Ge4SeS3 in P-1, calcium substituting for germanium, ordered compound, not a random alloy, Wyckoff site 2i, 3 × S at d_avg = 2.44 Å / HSE06 / d_min(Ca–S), q = 0: 2.77 Å / off-center displacement of Ca (charge state 0): 0.39 Å